Relaxed structures from a DFT study of the reaction O-Hf(C5H5)2Me* + H2O → O-Hf(C5H5)2(OH)* + CH4 (co-reactant's ligand exchange; following O-H* + HfCp2Me2 → O-Hf(C5H5)2Me* + CH4; the grafted Hf is bonded to one O of the surface) on α-cristobalite SiO2(101) with 4.9 single silanols per nm²

They can include metastable forms and reference structures, such as a clean host or a free molecule. Learned potentials proposed many of the starting structures, and made any amorphous part.

A slab (C11H30HfO65Si32), relaxed in r2SCAN+rVV10 with the first 40 atoms held:
139
Lattice="12.8567 0 0 -2.0524 12.6918 0 0 0 27.5" pbc="T T F"
H 7.08 2.814 6
H 3.353 5.987 6
H -0.375 9.16 6
H 8.755 12.333 6
H 1.73 0.184 6.474
H 10.859 3.357 6.474
H 7.132 6.53 6.474
H 3.405 9.703 6.474
O 5.86 1.102 7.332
O 2.133 4.275 7.332
O 11.262 7.448 7.332
O 7.535 10.621 7.332
Si 6.589 2.542 7.355
Si 2.862 5.715 7.355
Si -0.866 8.888 7.355
Si 8.264 12.061 7.355
Si 2.254 0.294 7.843
O 9.266 0.518 7.774
Si 11.383 3.467 7.843
O 5.539 3.691 7.774
Si 7.656 6.64 7.843
O 1.812 6.864 7.774
Si 3.929 9.813 7.843
O 10.942 10.037 7.774
O 0 2.816 7.898
O 9.129 5.989 7.898
O 5.402 9.162 7.898
O 1.675 12.335 7.898
Si 5.232 0.017 8.345
O 2.383 1.84 8.29
Si 1.505 3.19 8.345
O 11.512 5.013 8.29
Si 10.634 6.363 8.345
O 7.785 8.186 8.29
Si 6.907 9.536 8.345
O 4.058 11.358 8.29
O 7.806 2.577 8.414
O 4.078 5.75 8.414
O 0.351 8.923 8.414
O 9.48 12.096 8.414
Si 9.098 1.722 8.839
O 10.412 2.664 8.87
Si 5.382 4.893 8.852
O 6.682 5.851 8.862
Si 1.65 8.065 8.851
O 2.953 9.019 8.864
Si 10.777 11.238 8.855
O -0.775 12.192 8.866
O 1.537 3.823 9.828
O 10.68 7 9.826
O 6.971 10.183 9.817
O 5.226 0.591 9.86
O 8.802 1.171 10.326
O 1.46 7.472 10.341
O 5.243 4.319 10.355
O 10.564 10.684 10.359
O 9.385 5.212 11.229
O 5.566 8.455 11.189
O 0.272 2.05 11.28
Si 0.963 3.518 11.3
Si 10.081 6.675 11.281
Si 6.332 9.879 11.259
Si 4.687 0.362 11.371
O 1.853 11.644 11.462
O 5.295 11.053 11.627
O 10.918 0.627 11.737
O -0.133 4.64 11.694
O 9.008 7.813 11.677
Si 9.438 1.266 11.799
O 3.703 1.581 11.762
Si 5.785 4.517 11.871
Si 1.998 7.628 11.86
Si 11.105 10.8 11.881
O 3.488 7.026 12.02
O -0.275 10.182 11.997
O 7.261 3.888 12.079
Si 12.389 1.011 12.272
O 9.626 2.799 12.313
O 5.905 6.082 12.26
Si 5.017 7.429 12.32
O 2.077 9.166 12.323
O 5.927 0.4 12.414
O 2.154 3.605 12.381
Si 8.811 4.206 12.368
O 11.26 6.712 12.387
O 7.505 9.869 12.371
O -1.674 12.344 12.381
Si 1.234 10.547 12.49
O 8.511 0.452 12.833
Si 3.477 2.772 12.832
O 4.757 3.761 12.847
Si -0.301 5.827 12.79
O 1.012 6.765 12.813
Si 8.8 8.991 12.77
O 10.099 9.953 12.831
Si 5.156 12.181 12.786
O 12.23 1.722 13.752
H 11.456 2.298 13.787
O 9.023 4.893 13.832
O 5.138 8.144 13.784
O 1.29 11.041 14.004
H -0.731 8.703 14.143
H 9.934 4.943 14.152
O -0.678 5.207 14.241
H 6.026 8.166 14.165
O 8.451 8.337 14.221
H 4.758 10.536 14.209
O 5.008 11.466 14.231
O 3.233 2.183 14.311
H 8.795 7.456 14.395
H -0.039 4.639 14.713
H 2.513 2.607 14.811
H 0.393 2.508 14.94
H 1.746 7.996 14.927
H -1.837 11.604 15.117
C -0.351 8.722 15.153
H 5.064 0.272 15.291
H 1.225 0.337 15.356
O 0.884 3.197 15.438
C 0.954 8.357 15.565
C -1.097 12.057 15.783
Hf 0.791 10.844 15.923
C 2.598 12.566 16.203
C -1.061 9.159 16.292
H 10.778 9.513 16.302
H 0.724 3.01 16.368
H 2.979 1.258 16.621
H 3.861 10.77 16.584
H -1.59 12.239 16.744
C 3.542 0.385 16.9
C 3.024 11.389 16.869
C 1.047 8.566 16.955
C -0.196 9.073 17.408
H 1.92 8.373 17.559
C 2.194 11.207 18.003
C 1.231 12.233 18.009
H -0.442 9.345 18.423
H 2.269 10.41 18.725
H 0.434 12.354 18.727

A slab (C10H26HfO65Si32), relaxed in r2SCAN+rVV10 with the first 40 atoms held:
134
Lattice="12.8567 0 0 -2.0524 12.6918 0 0 0 27.5" pbc="T T F"
H 7.08 2.814 6
H 3.353 5.987 6
H -0.375 9.16 6
H 8.755 12.333 6
H 1.73 0.184 6.474
H 10.859 3.357 6.474
H 7.132 6.53 6.474
H 3.405 9.703 6.474
O 5.86 1.102 7.332
O 2.133 4.275 7.332
O 11.262 7.448 7.332
O 7.535 10.621 7.332
Si 6.589 2.542 7.355
Si 2.862 5.715 7.355
Si -0.866 8.888 7.355
Si 8.264 12.061 7.355
Si 2.254 0.294 7.843
O 9.266 0.518 7.774
Si 11.383 3.467 7.843
O 5.539 3.691 7.774
Si 7.656 6.64 7.843
O 1.812 6.864 7.774
Si 3.929 9.813 7.843
O 10.942 10.037 7.774
O 0 2.816 7.898
O 9.129 5.989 7.898
O 5.402 9.162 7.898
O 1.675 12.335 7.898
Si 5.232 0.017 8.345
O 2.383 1.84 8.29
Si 1.505 3.19 8.345
O 11.512 5.013 8.29
Si 10.634 6.363 8.345
O 7.785 8.186 8.29
Si 6.907 9.536 8.345
O 4.058 11.358 8.29
O 7.806 2.577 8.414
O 4.078 5.75 8.414
O 0.351 8.923 8.414
O 9.48 12.096 8.414
Si 5.383 4.897 8.844
Si 10.775 11.239 8.843
Si 9.105 1.719 8.85
O 10.409 2.673 8.864
O 6.682 5.853 8.862
Si 1.649 8.066 8.859
O 2.953 9.02 8.862
O -0.774 12.19 8.866
O 1.538 3.796 9.842
O 10.68 7.019 9.817
O 6.964 10.189 9.811
O 5.199 0.579 9.871
O 8.889 1.154 10.344
O 5.228 4.33 10.347
O 10.526 10.647 10.319
O 1.467 7.499 10.364
O 9.299 5.293 11.208
O 5.425 8.563 11.178
Si 6.262 9.948 11.233
O 0.137 2.118 11.311
Si 0.9 3.539 11.3
Si 10.028 6.736 11.258
Si 4.618 0.396 11.373
O 5.278 11.181 11.547
O 1.724 11.717 11.496
O -0.128 4.745 11.629
O 8.958 7.892 11.605
O 3.669 1.663 11.727
Si 11.054 10.802 11.835
Si 9.44 1.332 11.857
Si 5.753 4.606 11.852
Si 1.946 7.697 11.902
O 10.901 0.676 11.995
O -0.347 10.129 11.973
O 7.206 3.963 12.118
O 3.427 7.084 12.121
O 5.867 6.179 12.191
O 9.578 2.892 12.258
Si 4.965 7.513 12.327
O 2.041 9.246 12.33
O -1.655 12.347 12.277
Si 12.426 1.042 12.395
O 2.066 3.591 12.426
Si 8.767 4.279 12.36
O 11.192 6.77 12.384
O 7.404 9.9 12.374
O 5.829 0.424 12.452
Si 1.127 10.58 12.499
Si 8.721 9.035 12.728
O 8.41 0.577 12.842
Si 3.453 2.856 12.792
O 4.691 3.889 12.832
Si -0.359 5.885 12.753
O 0.917 6.874 12.85
O 9.999 10.02 12.788
Si 5.11 12.246 12.758
O 8.994 4.975 13.818
O 5.186 8.209 13.79
O 12.557 1.667 13.875
O 1.097 11.066 14.014
H 6.097 8.193 14.12
H 4.962 10.493 14.119
H 9.902 4.944 14.153
O -0.725 5.18 14.179
O 8.37 8.34 14.159
O 4.979 11.457 14.165
O 3.327 2.307 14.331
H -0.36 4.302 14.34
H 8.761 7.479 14.343
H -1.034 9.072 14.347
H 0.279 1.167 14.516
H 4.126 2.432 14.849
H 10.246 11.158 14.949
H 2.126 1.187 15.127
H 5.165 0.295 15.203
C -1.13 9.541 15.314
O 1.504 0.485 15.389
C 10.898 10.636 15.629
Hf 0.409 11.476 15.841
H 3.396 10.45 15.928
C 2.685 12.55 16.092
C -0.401 9.192 16.477
C 2.835 11.194 16.471
H 0.322 8.394 16.554
C 3.907 0.483 17.044
H 3.569 1.509 17.038
C -1.762 10.957 16.995
C -0.818 10.054 17.523
H 10.614 11.764 17.527
C 2.097 10.984 17.65
C 1.47 12.207 18.001
H 2.014 10.051 18.185
H -0.462 10.034 18.541
H 0.828 12.378 18.852

A slab (C10H26HfO65Si32), relaxed in r2SCAN+rVV10 with the first 40 atoms held:
134
Lattice="12.8567 0 0 -2.0524 12.6918 0 0 0 27.5" pbc="T T F"
H 7.08 2.814 6
H 3.353 5.987 6
H -0.375 9.16 6
H 8.755 12.333 6
H 1.73 0.184 6.474
H 10.859 3.357 6.474
H 7.132 6.53 6.474
H 3.405 9.703 6.474
O 5.86 1.102 7.332
O 2.133 4.275 7.332
O 11.262 7.448 7.332
O 7.535 10.621 7.332
Si 6.589 2.542 7.355
Si 2.862 5.715 7.355
Si -0.866 8.888 7.355
Si 8.264 12.061 7.355
Si 2.254 0.294 7.843
O 9.266 0.518 7.774
Si 11.383 3.467 7.843
O 5.539 3.691 7.774
Si 7.656 6.64 7.843
O 1.812 6.864 7.774
Si 3.929 9.813 7.843
O 10.942 10.037 7.774
O 0 2.816 7.898
O 9.129 5.989 7.898
O 5.402 9.162 7.898
O 1.675 12.335 7.898
Si 5.232 0.017 8.345
O 2.383 1.84 8.29
Si 1.505 3.19 8.345
O 11.512 5.013 8.29
Si 10.634 6.363 8.345
O 7.785 8.186 8.29
Si 6.907 9.536 8.345
O 4.058 11.358 8.29
O 7.806 2.577 8.414
O 4.078 5.75 8.414
O 0.351 8.923 8.414
O 9.48 12.096 8.414
Si 9.105 1.72 8.849
Si 10.775 11.24 8.842
O 10.409 2.673 8.864
Si 5.381 4.895 8.851
O 6.681 5.851 8.862
Si 1.65 8.067 8.859
O 2.954 9.019 8.863
O -0.774 12.188 8.868
O 1.541 3.802 9.837
O 10.679 7.011 9.82
O 6.97 10.179 9.815
O 5.211 0.587 9.864
O 8.893 1.156 10.345
O 10.515 10.656 10.322
O 5.214 4.334 10.354
O 1.461 7.522 10.372
O 9.279 5.286 11.204
O 5.443 8.536 11.184
Si 6.266 9.93 11.234
O 0.135 2.12 11.292
Si 0.912 3.54 11.297
Si 10.019 6.723 11.256
Si 4.614 0.395 11.359
O 1.724 11.703 11.443
O 5.276 11.159 11.538
O -0.126 4.742 11.62
O 8.958 7.888 11.601
O 3.652 1.645 11.71
Si 11.04 10.805 11.837
Si 9.426 1.335 11.862
Si 5.713 4.577 11.877
Si 1.932 7.709 11.914
O 10.894 0.693 12.015
O -0.358 10.138 11.97
O 7.181 3.954 12.121
O 3.413 7.104 12.133
O 5.831 6.151 12.231
O 9.554 2.893 12.276
Si 4.957 7.502 12.34
O -1.667 12.348 12.293
O 5.817 0.391 12.445
Si 12.425 1.054 12.379
O 2.067 3.584 12.422
Si 8.736 4.28 12.361
O 11.178 6.751 12.388
O 2.017 9.254 12.372
O 7.408 9.893 12.38
Si 1.118 10.603 12.469
Si -0.363 5.875 12.749
Si 8.722 9.023 12.731
Si 5.103 12.225 12.748
O 8.4 0.561 12.835
Si 3.432 2.8 12.833
O 4.663 3.845 12.848
O 9.997 10.015 12.797
O 0.899 6.88 12.853
O 8.97 4.995 13.811
O 5.181 8.222 13.794
O -0.266 1.69 13.86
O 1.073 11.167 13.968
H 9.877 4.954 14.147
H 6.086 8.185 14.134
H 4.996 10.457 14.086
O 4.986 11.421 14.149
O -0.716 5.157 14.173
O 8.387 8.315 14.16
O 3.341 2.222 14.331
H -0.354 4.274 14.307
H 8.719 7.419 14.291
H -0.893 9.032 14.276
H 0.315 1.186 14.475
H 2.664 1.562 14.576
H 10.316 11.015 14.998
H 5.2 0.3 15.163
C -0.98 9.458 15.263
O 1.533 0.507 15.504
C 11.009 10.499 15.642
Hf 0.494 11.436 15.839
H 3.451 10.423 15.867
C 2.753 12.527 16.051
H 1.483 1.134 16.23
H 0.555 8.329 16.418
C -0.204 9.097 16.392
C 2.901 11.168 16.419
C 3.998 0.458 17.022
H 3.703 1.496 17.003
C -1.632 10.771 17.017
C -0.637 9.892 17.485
C 2.185 10.956 17.615
H 10.71 11.52 17.6
C 1.575 12.182 17.986
H 2.117 10.023 18.151
H -0.26 9.843 18.494
H 0.959 12.349 18.858

A slab (C10H26HfO65Si32), relaxed in r2SCAN+rVV10 with the first 40 atoms held:
134
Lattice="12.8567 0 0 -2.0524 12.6918 0 0 0 27.5" pbc="T T F"
H 7.08 2.814 6
H 3.353 5.987 6
H -0.375 9.16 6
H 8.755 12.333 6
H 1.73 0.184 6.474
H 10.859 3.357 6.474
H 7.132 6.53 6.474
H 3.405 9.703 6.474
O 5.86 1.102 7.332
O 2.133 4.275 7.332
O 11.262 7.448 7.332
O 7.535 10.621 7.332
Si 6.589 2.542 7.355
Si 2.862 5.715 7.355
Si -0.866 8.888 7.355
Si 8.264 12.061 7.355
Si 2.254 0.294 7.843
O 9.266 0.518 7.774
Si 11.383 3.467 7.843
O 5.539 3.691 7.774
Si 7.656 6.64 7.843
O 1.812 6.864 7.774
Si 3.929 9.813 7.843
O 10.942 10.037 7.774
O 0 2.816 7.898
O 9.129 5.989 7.898
O 5.402 9.162 7.898
O 1.675 12.335 7.898
Si 5.232 0.017 8.345
O 2.383 1.84 8.29
Si 1.505 3.19 8.345
O 11.512 5.013 8.29
Si 10.634 6.363 8.345
O 7.785 8.186 8.29
Si 6.907 9.536 8.345
O 4.058 11.358 8.29
O 7.806 2.577 8.414
O 4.078 5.75 8.414
O 0.351 8.923 8.414
O 9.48 12.096 8.414
Si 9.103 1.72 8.848
Si 10.779 11.244 8.848
O 10.41 2.67 8.865
Si 5.38 4.894 8.852
O 6.681 5.851 8.861
Si 1.649 8.062 8.853
O 2.951 9.019 8.865
O -0.771 12.191 8.866
O 1.541 3.818 9.827
O 10.677 7.013 9.819
O 6.961 10.181 9.817
O 5.208 0.589 9.863
O 8.875 1.155 10.341
O 1.45 7.456 10.338
O 5.216 4.333 10.356
O 10.562 10.713 10.359
O 9.275 5.298 11.213
O 5.452 8.531 11.19
Si 6.267 9.929 11.243
O 0.164 2.107 11.264
Si 0.915 3.547 11.284
Si 10.025 6.73 11.261
Si 4.625 0.41 11.365
O 1.753 11.71 11.478
O -0.147 4.724 11.614
O 8.979 7.907 11.608
O 5.272 11.153 11.563
O 3.651 1.651 11.71
Si 9.417 1.339 11.853
Si 5.718 4.571 11.879
Si 1.946 7.65 11.867
Si 11.062 10.842 11.887
O 10.894 0.7 11.973
O 7.185 3.941 12.117
O 3.428 7.045 12.081
O -0.33 10.207 12.066
O 5.855 6.145 12.231
O 2.052 9.208 12.246
O 9.559 2.895 12.264
Si 4.957 7.482 12.328
O 5.842 0.428 12.433
Si 12.398 1.104 12.372
O 2.072 3.608 12.4
Si 8.737 4.281 12.363
O 11.191 6.755 12.385
O 7.418 9.899 12.38
O -1.685 12.387 12.408
Si 1.205 10.564 12.487
Si -0.362 5.861 12.746
Si 8.734 9.037 12.741
O 8.419 0.553 12.843
Si 3.424 2.81 12.832
O 0.915 6.853 12.833
O 10.007 10.036 12.816
Si 5.104 12.237 12.761
O 4.665 3.845 12.852
O 12.487 1.843 13.819
O 8.968 4.984 13.817
O 5.128 8.2 13.788
O 1.326 10.99 14.022
H 4.86 10.496 14.108
H 9.873 4.94 14.158
O -0.715 5.149 14.169
H 6.022 8.183 14.155
O 8.406 8.334 14.171
O 4.974 11.452 14.172
H -0.851 12.579 14.213
O 3.28 2.236 14.321
H -0.388 4.248 14.287
H 8.744 7.442 14.313
H -0.779 8.951 14.256
H 0.204 1.445 14.499
H 2.639 1.515 14.525
O 1.578 0.259 15.026
H 10.375 10.828 15.116
H 5.054 0.605 15.221
C -0.832 9.351 15.256
C 11.134 10.342 15.706
Hf 0.588 11.386 15.821
C 4.668 0.134 16.111
H 3.686 10.883 16.147
H 0.804 8.259 16.307
C 0.014 8.995 16.339
C 2.964 11.545 16.596
H 3.198 1.625 16.845
C 3.681 0.669 16.969
C -1.443 10.599 17.073
C -0.396 9.742 17.468
C 2.193 11.286 17.749
H 10.898 11.31 17.701
C 1.357 12.409 17.978
H 2.243 10.393 18.35
H 0.029 9.682 18.457
H 0.644 12.518 18.781

A slab (C10H26HfO65Si32), relaxed in r2SCAN+rVV10 with the first 40 atoms held:
134
Lattice="12.8567 0 0 -2.0524 12.6918 0 0 0 27.5" pbc="T T F"
H 7.08 2.814 6
H 3.353 5.987 6
H -0.375 9.16 6
H 8.755 12.333 6
H 1.73 0.184 6.474
H 10.859 3.357 6.474
H 7.132 6.53 6.474
H 3.405 9.703 6.474
O 5.86 1.102 7.332
O 2.133 4.275 7.332
O 11.262 7.448 7.332
O 7.535 10.621 7.332
Si 6.589 2.542 7.355
Si 2.862 5.715 7.355
Si -0.866 8.888 7.355
Si 8.264 12.061 7.355
Si 2.254 0.294 7.843
O 9.266 0.518 7.774
Si 11.383 3.467 7.843
O 5.539 3.691 7.774
Si 7.656 6.64 7.843
O 1.812 6.864 7.774
Si 3.929 9.813 7.843
O 10.942 10.037 7.774
O 0 2.816 7.898
O 9.129 5.989 7.898
O 5.402 9.162 7.898
O 1.675 12.335 7.898
Si 5.232 0.017 8.345
O 2.383 1.84 8.29
Si 1.505 3.19 8.345
O 11.512 5.013 8.29
Si 10.634 6.363 8.345
O 7.785 8.186 8.29
Si 6.907 9.536 8.345
O 4.058 11.358 8.29
O 7.806 2.577 8.414
O 4.078 5.75 8.414
O 0.351 8.923 8.414
O 9.48 12.096 8.414
Si 9.105 1.72 8.849
Si 10.775 11.24 8.842
O 10.409 2.674 8.865
Si 5.38 4.894 8.851
O 6.681 5.85 8.862
Si 1.649 8.066 8.859
O 2.953 9.019 8.863
O -0.774 12.188 8.868
O 1.542 3.803 9.837
O 10.677 7.01 9.822
O 6.971 10.18 9.815
O 5.212 0.588 9.864
O 8.894 1.154 10.343
O 10.517 10.655 10.321
O 5.213 4.333 10.354
O 1.462 7.521 10.372
O 9.279 5.289 11.211
O 5.448 8.535 11.186
Si 6.268 9.931 11.234
O 0.135 2.124 11.294
Si 0.913 3.543 11.297
Si 10.021 6.725 11.261
Si 4.615 0.397 11.359
O 1.727 11.706 11.445
O 5.276 11.159 11.538
O -0.123 4.746 11.621
O 8.962 7.892 11.608
O 3.653 1.647 11.711
Si 11.045 10.807 11.835
Si 9.429 1.333 11.86
Si 5.715 4.575 11.875
Si 1.936 7.71 11.913
O 10.898 0.69 12.012
O -0.354 10.137 11.97
O 7.182 3.947 12.115
O 3.417 7.103 12.131
O 5.836 6.149 12.228
O 9.559 2.891 12.27
Si 4.962 7.5 12.339
O -1.659 12.351 12.287
O 5.82 0.394 12.444
Si 12.428 1.053 12.377
O 2.068 3.586 12.423
Si 8.737 4.276 12.361
O 11.181 6.753 12.392
O 2.023 9.255 12.37
O 7.41 9.898 12.38
Si 1.122 10.602 12.469
Si 8.725 9.031 12.733
Si 5.104 12.227 12.747
O 8.404 0.56 12.834
Si 3.434 2.801 12.834
O 4.666 3.846 12.849
Si -0.359 5.878 12.751
O 10.001 10.022 12.798
O 0.903 6.884 12.854
O 8.964 4.979 13.818
O 5.184 8.216 13.795
O -0.265 1.682 13.861
O 1.074 11.161 13.97
H 6.089 8.179 14.136
H 5.001 10.461 14.088
O 4.985 11.425 14.149
H 9.867 4.93 14.16
O -0.705 5.162 14.177
O 8.388 8.333 14.166
O 3.342 2.224 14.333
H -0.332 4.283 14.314
H 8.748 7.452 14.32
H -0.892 9.034 14.28
H 0.322 1.181 14.473
H 2.666 1.564 14.581
H 10.322 11.022 15.001
H 5.202 0.294 15.166
C -0.98 9.459 15.268
O 1.543 0.507 15.501
C 11.013 10.504 15.646
Hf 0.498 11.432 15.841
H 3.453 10.416 15.866
C 2.756 12.52 16.054
H 1.484 1.127 16.233
H 0.55 8.326 16.425
C -0.207 9.096 16.398
C 2.904 11.161 16.42
C 4.003 0.45 17.027
H 3.709 1.489 17.011
C -1.628 10.775 17.021
C -0.637 9.892 17.49
C 2.189 10.947 17.616
H 10.716 11.527 17.603
C 1.58 12.173 17.989
H 2.12 10.013 18.15
H -0.26 9.845 18.499
H 0.965 12.339 18.861

A slab (C11H30HfO65Si32), relaxed in r2SCAN+rVV10 with the first 40 atoms held:
139
Lattice="12.8567 0 0 -2.0524 12.6918 0 0 0 27.5" pbc="T T F"
H 7.08 2.814 6
H 3.353 5.987 6
H -0.375 9.16 6
H 8.755 12.333 6
H 1.73 0.184 6.474
H 10.859 3.357 6.474
H 7.132 6.53 6.474
H 3.405 9.703 6.474
O 5.86 1.102 7.332
O 2.133 4.275 7.332
O 11.262 7.448 7.332
O 7.535 10.621 7.332
Si 6.589 2.542 7.355
Si 2.862 5.715 7.355
Si -0.866 8.888 7.355
Si 8.264 12.061 7.355
Si 2.254 0.294 7.843
O 9.266 0.518 7.774
Si 11.383 3.467 7.843
O 5.539 3.691 7.774
Si 7.656 6.64 7.843
O 1.812 6.864 7.774
Si 3.929 9.813 7.843
O 10.942 10.037 7.774
O 0 2.816 7.898
O 9.129 5.989 7.898
O 5.402 9.162 7.898
O 1.675 12.335 7.898
Si 5.232 0.017 8.345
O 2.383 1.84 8.29
Si 1.505 3.19 8.345
O 11.512 5.013 8.29
Si 10.634 6.363 8.345
O 7.785 8.186 8.29
Si 6.907 9.536 8.345
O 4.058 11.358 8.29
O 7.806 2.577 8.414
O 4.078 5.75 8.414
O 0.351 8.923 8.414
O 9.48 12.096 8.414
Si 9.101 1.72 8.845
Si 10.775 11.236 8.844
O 10.412 2.666 8.867
Si 5.383 4.895 8.85
O 6.681 5.852 8.862
Si 1.651 8.066 8.856
O 2.953 9.022 8.862
O -0.778 12.192 8.868
O 10.69 7.038 9.803
O 6.971 10.204 9.808
O 5.23 0.592 9.86
O 1.491 3.786 9.85
O 8.85 1.154 10.333
O 10.536 10.634 10.322
O 5.242 4.325 10.356
O 1.487 7.491 10.358
O 9.386 5.275 11.206
O 5.513 8.526 11.165
Si 6.308 9.934 11.244
Si 10.069 6.741 11.253
Si 4.655 0.408 11.362
Si 0.941 3.602 11.356
O 0.191 2.171 11.487
O 1.747 11.738 11.469
O 8.972 7.875 11.603
O 5.297 11.133 11.601
O 3.71 1.673 11.707
O -0.082 4.793 11.724
Si 9.441 1.311 11.827
Si 11.085 10.773 11.831
O 10.907 0.633 11.869
Si 5.801 4.57 11.859
Si 1.998 7.718 11.881
O -0.302 10.139 11.96
O 7.274 3.956 12.08
O 3.479 7.103 12.1
O 5.903 6.142 12.208
O 9.623 2.859 12.252
Si 5.025 7.491 12.316
O 2.108 9.278 12.269
O -1.655 12.329 12.273
O 5.865 0.417 12.44
Si 12.395 0.998 12.372
O 2.179 3.686 12.392
Si 8.832 4.264 12.351
O 11.239 6.837 12.356
O 7.47 9.906 12.37
Si 1.175 10.594 12.47
Si 8.767 9.014 12.735
O 8.453 0.542 12.843
Si 3.498 2.847 12.795
Si -0.324 5.976 12.817
O 10.06 9.986 12.816
Si 5.13 12.231 12.783
O 4.783 3.821 12.861
O 0.976 6.942 12.864
O 9.06 4.962 13.806
O 5.253 8.204 13.768
O 12.373 1.518 13.925
O 1.152 11.075 13.991
H 9.972 4.963 14.14
H 6.154 8.169 14.12
O 8.42 8.308 14.163
H 4.963 10.52 14.189
O 4.981 11.484 14.212
O 3.184 2.278 14.286
O -0.723 5.41 14.271
H 8.74 7.406 14.286
H 12.205 0.851 14.6
H 3.09 8.969 14.567
H -1.733 11.273 14.589
H 3.837 1.72 14.724
H -0.102 4.78 14.731
H 0.339 2.814 14.873
H 1.694 3.436 15.182
O 0.752 3.545 15.367
H 0.807 7.835 15.394
H 1.5 0.847 15.455
C 2.671 9.049 15.555
C -1.365 11.467 15.582
H 3.242 12.631 15.681
C 1.455 8.464 15.987
Hf 1.056 10.924 15.975
C -0.759 12.657 16.041
H 3.993 0.938 16.398
C 2.436 12.654 16.425
H 11.146 9.511 16.581
C 3.207 9.792 16.623
H 4.108 10.386 16.598
C -1.327 10.519 16.629
C 1.267 8.818 17.344
C -0.379 12.456 17.392
H 2.924 12.605 17.404
C 2.333 9.655 17.732
C -0.733 11.145 17.756
H 2.166 0.488 18.022
H 0.438 8.514 17.963
H 2.461 10.117 18.7
H -0.567 10.69 18.72

A slab (C11H30HfO65Si32), relaxed in r2SCAN+rVV10 with the first 40 atoms held:
139
Lattice="12.8567 0 0 -2.0524 12.6918 0 0 0 27.5" pbc="T T F"
H 7.08 2.814 6
H 3.353 5.987 6
H -0.375 9.16 6
H 8.755 12.333 6
H 1.73 0.184 6.474
H 10.859 3.357 6.474
H 7.132 6.53 6.474
H 3.405 9.703 6.474
O 5.86 1.102 7.332
O 2.133 4.275 7.332
O 11.262 7.448 7.332
O 7.535 10.621 7.332
Si 6.589 2.542 7.355
Si 2.862 5.715 7.355
Si -0.866 8.888 7.355
Si 8.264 12.061 7.355
Si 2.254 0.294 7.843
O 9.266 0.518 7.774
Si 11.383 3.467 7.843
O 5.539 3.691 7.774
Si 7.656 6.64 7.843
O 1.812 6.864 7.774
Si 3.929 9.813 7.843
O 10.942 10.037 7.774
O 0 2.816 7.898
O 9.129 5.989 7.898
O 5.402 9.162 7.898
O 1.675 12.335 7.898
Si 5.232 0.017 8.345
O 2.383 1.84 8.29
Si 1.505 3.19 8.345
O 11.512 5.013 8.29
Si 10.634 6.363 8.345
O 7.785 8.186 8.29
Si 6.907 9.536 8.345
O 4.058 11.358 8.29
O 7.806 2.577 8.414
O 4.078 5.75 8.414
O 0.351 8.923 8.414
O 9.48 12.096 8.414
Si 9.101 1.719 8.841
Si 10.777 11.238 8.841
O 10.411 2.666 8.868
Si 5.384 4.895 8.85
O 6.682 5.853 8.862
Si 1.651 8.064 8.857
O 2.951 9.022 8.861
O -0.778 12.196 8.867
O 10.674 7.034 9.809
O 6.972 10.204 9.806
O 5.22 0.606 9.859
O 1.491 3.781 9.85
O 8.851 1.132 10.321
O 10.557 10.639 10.319
O 5.253 4.322 10.356
O 1.487 7.472 10.352
O 9.412 5.277 11.248
O 5.511 8.52 11.162
Si 6.304 9.926 11.239
Si 10.08 6.749 11.276
Si 4.661 0.413 11.367
Si 0.953 3.603 11.359
O 0.223 2.165 11.521
O 1.763 11.737 11.461
O 5.291 11.129 11.585
O -0.076 4.789 11.721
O 8.987 7.877 11.654
Si 9.453 1.289 11.807
O 3.714 1.668 11.754
Si -1.743 10.783 11.825
O 10.921 0.609 11.854
Si 5.832 4.574 11.852
Si 2.019 7.696 11.87
O -0.279 10.137 11.962
O 7.297 3.942 12.07
O 3.494 7.064 12.07
O 9.645 2.835 12.224
O 5.932 6.144 12.199
O 2.142 9.261 12.226
Si 5.03 7.479 12.313
O -1.619 12.338 12.266
O 5.883 0.422 12.433
Si 12.401 0.985 12.372
O 2.2 3.705 12.381
Si 8.855 4.24 12.365
O 11.268 6.849 12.365
O 7.464 9.908 12.364
Si 1.213 10.572 12.453
O 8.474 0.524 12.837
Si 3.519 2.879 12.805
Si -0.305 5.969 12.82
Si 8.774 9.05 12.752
O 10.07 10.014 12.794
Si 5.142 12.223 12.77
O 4.818 3.829 12.862
O 0.997 6.931 12.864
O 9.074 4.861 13.847
O 5.231 8.19 13.766
O 12.325 1.477 13.938
O 1.238 11.021 13.981
H 6.122 8.154 14.14
H 9.991 4.93 14.157
O 8.413 8.441 14.215
H 4.836 10.531 14.18
O 5.006 11.481 14.202
O 3.207 2.378 14.326
O -0.704 5.386 14.268
H -0.848 8.708 14.258
H 11.658 1.053 14.485
H 9.017 7.81 14.615
H -0.097 4.734 14.714
H 11.023 11.142 14.819
H 3.95 2.121 14.879
H 0.334 2.73 14.913
H 4.912 0.28 15.073
H 1.688 3.379 15.143
H 2.098 8.083 15.226
C -0.892 9.166 15.235
O 0.751 3.484 15.364
H 3.462 9.148 15.544
C -1.407 10.452 15.528
C 2.47 8.86 15.903
Hf 1.068 10.606 15.919
C 2.531 12.631 16.043
H 2.596 0.93 16.354
C -0.404 8.609 16.438
H 0.059 7.641 16.539
H 4.154 11.22 16.559
C 3.358 0.244 16.697
C 3.208 11.668 16.812
H 2.614 8.389 16.881
C -1.238 10.687 16.908
H -1.538 11.58 17.434
C -0.608 9.55 17.472
C 1.263 12.181 17.896
C 2.419 11.381 17.953
H -0.334 9.423 18.509
H 0.47 12.2 18.626
H 2.664 10.67 18.728
